DFT results

r²SCAN gives Nb4CN3 (Pmm2, orthorhombic) a resistivity at 300 K of 24.7 μΩ cm.

PBEsol gives Ga2Ni3Y (Cmmm, orthorhombic) a resistivity at 300 K of 16.9 μΩ cm.

r²SCAN gives Cu2NiPt (I-4m2, tetragonal) a resistivity at 300 K of 10.8 μΩ cm.

PBEsol gives ZnRh2Ti (Fm-3m, cubic) a resistivity at 300 K of 13.2 μΩ cm.

PBEsol gives InCuSr (C2/m, monoclinic) (lattice parameters set to SrAgIn values) a resistivity at 300 K of 51.1 μΩ cm.

PBEsol gives AlInZrHf (P4mm, tetragonal) a resistivity at 300 K of 22.3 μΩ cm.

r²SCAN predicts that MoNb2Ti (F-43m, cubic) has a resistivity at 300 K of 30.9 μΩ cm.

PBEsol gives In2V4CO (P-3m1, trigonal) a resistivity at 300 K of 60.0 μΩ cm.

PBEsol gives L21 InAg2Y a resistivity at 300 K of 20.4 μΩ cm.

r²SCAN gives Mo2TiSiC2 (P63/mmc, hexagonal) (remark: doubtful) a resistivity at 300 K of 108.6 μΩ cm.

PBEsol gives AlGa2N2P (P3m1, trigonal) a resistivity at 300 K of 42.6 μΩ cm.

PBEsol gives Cu2Ru (I4/mmm, tetragonal) a resistivity at 300 K of 15.8 μΩ cm.

r²SCAN gives AlWV (Cmcm, orthorhombic) a resistivity at 300 K of 14.5 μΩ cm.

PBEsol gives SnAuZr6 (Pm-3, cubic) a resistivity at 300 K of 36.7 μΩ cm.

PBEsol predicts that Ni3AuSn2 (P6/mmm) has a resistivity at 300 K of 10.2 μΩ cm.

r²SCAN gives IrTi5 (P4/mmm, tetragonal) a resistivity at 300 K of 65.3 μΩ cm.